Compound & Symmetry & Case & Theory & Result & measured \\
\hline
(001)-oriented tetragonal YSc$_4$N$_5$ surface & I4/m & 9.1 Å slab & r2SCAN meta-GGA & mean distance to the nearest neighbour 2.215 Å; distance between the film's outermost nuclei 7.113 Å; shortest distance between two atoms 2.189 Å & - \\
TiTaC2 & R-3m & neutral Ti vacancy, 32-atom cell & DFT (PBEsol) & mean outward shift of the defect site's first shell of neighbours 0.052 Å; largest shift of a host atom 0.067 Å & - \\
Si2CGe & P-4m2 & (100) surface, 12.2 Å film & SCAN & work function 4.4 eV & - \\
(110)-oriented beta-Li$_3$Sb surface & - & 9.2 Å slab & HSE06@PBE & electron affinity 2.6 eV & Li3Sb (hexagonal, P63/mmc): electron affinity 2.9 eV (n-type) \\